{"formula": "pristine m-ZrO2(-111)", "case": "ordered monolayer of the phosphonic acid C11H26NO3P (R-PO(OH)2 → RPO3H* + H*, R = 11-aminoundecyl, H* on a surface anion), 4.51 molecules/nm², 2 per cell", "xc": "BEEF-vdW on rev-vdW-DF2 geometries", "remark": "this kind of calculation missed its lab check; such changes were mostly too negative; a proton has passed between the heads, so the equation gives their average form", "surface-dipole contribution to the work function change on coating (vacuum-level step, no band bending) [eV]": -1.09}
{"formula": "HfO2 + 6.25 at.% Ho (cation basis), orthorhombic Pbca, antipolar, with 1.56% of O sites empty to balance the dopant charge", "case": "zero stress, one Hf30Ho2O63 special quasirandom structure (SQS)", "xc": "DFT-LDA", "remark": "not checked against measurements", "relative energy with respect to the ferroelectric Pca2_1 phase [meV per formula unit]": -10.7}
{"formula": "zirconium disilicide (ZrSi2)", "sg": "Cmcm, #63", "case": "B interstitial migration, B on the Si site with that atom kicked out in the ground state, along the fastest diffusion direction, [100], B2H6 and H2 at 1 bar each, assuming a dilute solution and no compound formation", "xc": "r²SCAN+rVV10 + harmonic transition-state theory on rescaled r²SCAN geometries and vibrations", "remark": "not checked against measurements; one saddle of the network is mostly a move of host atoms, with an assumed prefactor; an unconverged hop may be higher", "base-10 logarithm of the permeability in atoms per meter per second at 100 °C": -19.0, "base-10 logarithm of the permeability in atoms per meter per second at 400 °C": 2.1, "base-10 logarithm of the permeability in atoms per meter per second at 800 °C": 12.1}
{"formula": "the aqueous cleavage of the Si-N bond of SiF3-NHSiH3 (a cluster model of silicon nitride) by HF", "case": "2 further explicit waters, etchant at 1 mol/L, associative path", "xc": "r²SCAN-D4/SMD//B3LYP-D4", "remark": "this method missed its lab check", "ΔG(separated reactants → product complex) at 25 °C [kJ mol⁻¹]": -64.7}
{"formula": "3C-gallium phosphide", "case": "Ti_Ga, N↑ − N↓ equivalent to 0 μB at q = +1 and 1 μB at q = 0", "xc": "HISS", "remark": "such values missed their lab check", "PL FWHM (0 K, electron capture, initial charge +1) [eV]": 0.19}
{"formula": "near-interface Si vacancy at SiO2 on Si(001) (model 3)", "case": "depth 7.6 Å in Si (interface 1), site coordinated by 4 Si", "xc": "TASK", "remark": "one site in one model; the same calculation in HSE06 missed its lab check", "ε(0/-1) − E_VBM, Si [eV]": 0.47, "ε(-1/-2) − E_VBM, Si [eV]": 0.71}
{"formula": "polar orthorhombic (Pca21) HfO2 with Si on 6.25% of the cation sites and Ti on 6.25% of the cation sites", "case": "fully relaxed (zero stress), one Hf28Si2Ti2O64 SQS realization, single ferroelectric domain, Voigt axes 1 ∥ long lattice vector and 3 ∥ P counted from fluorite", "xc": "DFT-LDA", "remark": "not checked against measurements; the polar phase is strongly distorted", "elastic tensor component C11 [GPa]": 269, "elastic tensor component C22 [GPa]": 400, "elastic tensor component C33 [GPa]": 374, "elastic tensor component C23 [GPa]": 144, "elastic tensor component C13 [GPa]": 74, "elastic tensor component C12 [GPa]": 129}
{"formula": "surface-hydroxylated α-Al2O3(1-102) with both non-bridging (4.1 nm⁻²) and bridging (4.1 nm⁻²) OH", "case": "band of the antisymmetric deformation of CH3 bonded to Si (6 modes per cell) at the reacting site after the step O-H* + SiMe3(NMe2) → O-SiMe3* + HNMe2, computational cell 1.2 nm² in area", "xc": "GGA-PBEsol", "remark": "not checked against measurements; the product may have lower forms; rough, from few k-points", "total in-plane IR intensity per cell (both components added) [km/mol]": 7.9}
{"formula": "gas-phase reaction between Ti(CH3)Cl3 and SiF2 yielding the insertion product Ti(SiClF2)(CH3)Cl2", "xc": "PBE0-D3(BJ)//ωB97X-D3(BJ)", "remark": "the same calculation in ωB97M-V missed its lab check on transition metals' reaction enthalpies", "ΔH_rxn at 298 K [kJ mol⁻¹]": -56.0}
{"formula": "indium volume diffusion in crystalline fcc rhodium", "xc": "RPBE", "remark": "the same calculation in r2SCAN missed its lab check", "diffusion activation energy Q, including any defect formation [eV]": 3.17}
{"formula": "HfSiO4", "sg": "I41/amd", "case": "La on Hf's site next to interstitial H, charge +1, spin 1/2, about C1 symmetry, nucleus: O with 1 Si at 1.60 Å, 1 Hf at 2.12 Å and 1 La at 2.40 Å, 2.41 Å from the atom with the most spin", "xc": "HSE", "remark": "the defect's images may have set the spin's place", "Fermi contact hyperfine coupling a_iso of ¹⁷O [MHz]": -5.62, "A_dip(¹⁷O) (A∥ = A_iso + 2A_dip) [MHz]": -14.6, "eQV_zz/h at the ¹⁷O nucleus [MHz]": 3.45, "η_EFG": 0.66, "spin density integrated over the atom's Voronoi cell [electrons]": 0.079, "local s-channel spin population (PAW-sphere projection) [electrons]": 0.001}
{"formula": "amorphous InGaZnO4 (a-InGaZnO4)", "case": "O atom (neighbours Ga at 1.84 Å (which has 4 O), Zn at 2.02 Å (4 O), In at 2.11 Å (5 O); 3.22 Å from the defect) at an O vacancy (charge +2; the missing O was bonded to 4 Zn; nearest metals Zn at 2.3 Å, Zn at 2.4 Å, Zn at 2.4 Å, Zn at 3.3 Å and Zn at 3.4 Å), convolved with a 1 eV broadening function, energies calibrated on the observed peak of ZnO", "xc": "LAK with a full core hole on r²SCAN geometries", "remark": "such values missed their lab check; a learned potential made the glass", "X-ray absorption onset E_onset at the O K edge (0.25 Mb criterion) [eV]": 531.64, "intensity-weighted mean energy of the O K-edge absorption (528–548 eV) [eV]": 538.69, "X-ray absorption peak energy Ep (O K edge, 1st of 3 peaks) [eV]": 533.8, "E_peak (O K-edge XAS, 2nd of 3 peaks) [eV]": 539.3, "position of the 3rd of 3 oxygen K-edge X-ray absorption peaks [eV]": 544.1}
{"formula": "monoclinic hafnium oxide", "case": "Cr_Hf, q = -1, S = 3/2, n_def = 1×10²⁰ cm⁻³, without phonon–carrier scattering, orientational average", "xc": "HSE06 (partly with r²SCAN force constants) + T-matrix and Boltzmann transport", "remark": "the same calculation in r2SCAN missed its lab check on dopants that give free carriers; leaves out scattering by the defect's spin or reorientation; the host's anharmonic force constants fit less well than usual", "κL (300 K, defect mass perturbation only) [W/mK]": 12.4}
{"formula": "C2H6 on clean Pd(111)", "case": "molecularly adsorbed at 0.95 per nm²", "xc": "r²SCAN+rVV10", "shortest H-Pd bond length between adsorbate and surface [Å]": 2.22, "largest-magnitude change in C-H bond length on adsorption (signed) [Å]": 0.017, "largest C-C bond length change upon adsorption [Å]": -0.003}
{"formula": "C_O-H complex near the a-HfO2/a-InGaZnO4 interface", "case": "1.0 Å into the a-InGaZnO4 from interface 2", "xc": "HISS", "remark": "one site in one model; a metastable level in HSE06; the glass itself may hold the carrier; the same calculation in HSE06 missed its lab check", "E(+2/+1) − EV, with EV of amorphous InGaZnO4 [eV]": 2.82, "E(0/-1) − EV, with EV of amorphous InGaZnO4 [eV]": 2.65}
{"formula": "(Sr, Mo) co-doped monoclinic HfO2 (P21/c) with 6.25% Sr and 6.25% Mo on the cation sites", "case": "zero stress, one Hf28Sr2Mo2O64 special quasirandom structure (SQS)", "xc": "HSE", "remark": "not checked against measurements", "average ion-clamped dielectric constant ε∞": 4.33}
{"formula": "ditantalum nitride (Ta2N)", "sg": "P-31m, #162", "case": "vacancy-assisted Ir migration, on the Ta sublattice, in a pair with one Ta vacancy", "xc": "RPBE on r²SCAN geometries", "remark": "not checked against measurements; activation energies built on it missed their lab check", "barrier to migration parallel to the (001) plane [eV]": 2.96, "upper bound on the migration barrier for three-dimensional diffusion [eV]": 3.02, "maximum saddle-point energy of the dopant-moving jumps, with the lowest dopant–vacancy pair as zero [eV]": 1.75}
{"formula": "non-crystalline In–Ga–Zn oxide with [In]:[Ga]:[Zn] = 2:1:3", "case": "In atom (bonded to 6 O; to 5 O without the defect; 3.92 Å from the defect) at interstitial H (charge -1; as H on metal; nearest metals Zn at 1.5 Å, Zn at 1.8 Å, Zn at 1.9 Å, Zn at 2.9 Å and Zn at 3.4 Å)", "xc": "r²SCAN", "remark": "not checked against measurements; a learned potential made the glass; usually not the lowest form at this charge; includes a lasting rearrangement of the glass; without the cell's charged background, about 0.2 eV higher per unit of positive charge; with the core hole its sign may differ", "initial-state contribution to the In 1s binding energy shift from the average over In atoms in the defect-free film [eV]": -0.67, "initial-state In 1s core-level binding energy shift relative to the same atom in the defect-free structure [eV]": -0.79}
{"formula": "a-InZnO (In:Zn = 5:1)", "case": "In atom (bonded to 5 O; 3.84 Å from the defect) at an O vacancy holding one H (charge +1; as H on metal; the missing O was bonded to 1 In and 2 Zn; nearest metals Zn at 1.8 Å, Zn at 1.9 Å, In at 2.0 Å, In at 3.2 Å and In at 3.7 Å)", "xc": "HSE06 on r²SCAN geometries", "remark": "such values missed their lab check, which had only other elements; a learned potential made the glass", "indium-115 quadrupolar coupling C_Q [MHz]": 201}
{"formula": "carbon (C)", "sg": "Fd-3m, #227", "case": "Be_C–S_C complex, charge -1, spin 1/2, about Cs symmetry, nucleus: C with 3 C at 1.50 to 1.54 Å and 1 S at 1.78 Å, 1.78 Å from the atom with the most spin", "xc": "HSE", "isotropic ¹³C hyperfine coupling constant [MHz]": 164, "¹³C anisotropic hyperfine parameter b (A∥ = a + 2b) [MHz]": 9.54, "spin density integrated over the atom's Voronoi cell [electrons]": 0.095, "local s-channel spin population (PAW-sphere projection) [electrons]": 0.022, "p-projected spin magnetization within the atom's PAW sphere [electrons]": 0.052}
{"formula": "non-crystalline In–Ga–Zn oxide with [In]:[Ga]:[Zn] = 1:1:4", "case": "In atom (bonded to 6 O; 2.13 Å from the defect) at an O vacancy with one H 4.2 Å away (charge -1; as H on metal; the missing O was bonded to 4 Zn; the metals nearest to the vacant site are Zn at 1.5 Å, Zn at 1.7 Å, In at 2.1 Å, Zn at 2.7 Å and Zn at 3.3 Å)", "xc": "LAK on r²SCAN geometries", "remark": "such values missed their lab check, which had only other elements; a learned potential made the glass; it may ionize in a larger cell; metals trap two of the electrons, and in HSE06 such forms are almost never as stable as charge +1", "indium-115 quadrupolar coupling C_Q [MHz]": 283}
{"formula": "reaction Pt(CH2CHCH2)2* + O* → Pt(CH2CHCH2)(CH2CCH2)* + OH* on the Pt(111) surface", "xc": "optB88-vdW//rev-vdW-DF2", "remark": "this method puts whole depositions too far uphill", "reaction energy with each species adsorbed separately [eV]": 0.07}
{"formula": "C-type yttrium oxide", "case": "H_i–O_i complex, charge -1, C1 symmetry, atom: the defect's H, with 1 O and 3 Y as neighbours", "xc": "r²SCAN", "largest principal self-force constant with all other atoms frozen [eV/Å²]": 26.5, "on-site IFC (intermediate axis, other atoms fixed) [eV/Å²]": 10.4, "self-force constant along the softest principal axis with the rest of the lattice frozen [eV/Å²]": 1.89, "decrease in harmonic zero-point energy on replacing hydrogen with deuterium [meV]": 90}
{"formula": "α-cristobalite SiO2(101) with a single-silanol density of 4.9 nm⁻²", "case": "reaction B-O-H* + Sn(NMe2)4 → B-O-Sn(NMe2)3* + HNMe2 (next cycle's ligand exchange; following O-H* + BCl3 → O-BCl2* + HCl and then O-BCl2* + H2O → O-BCl(OH)* + HCl and then O-BCl(OH)* + H2O → O-B(OH)2* + HCl; the grafted B is bonded to one O of the surface), simulation box cross-sectional area: 1.63 nm2", "xc": "transition-state theory on rev-vdW-DF2//r²SCAN+rVV10", "remark": "r2SCAN+rVV10 missed its lab check on barriers; a lower path may exist; the products lie above the transition state", "base-10 logarithm of the forward reaction rate constant (s⁻¹) from the adsorbed complex at 100 °C": 8.9, "base-10 logarithm of the forward reaction rate constant (s⁻¹) from the adsorbed complex at 200 °C": 9.6, "base-10 logarithm of the forward reaction rate constant (s⁻¹) from the adsorbed complex at 300 °C": 10.0, "base-10 logarithm of the forward reaction rate constant (s⁻¹) from the adsorbed complex at 400 °C": 10.3}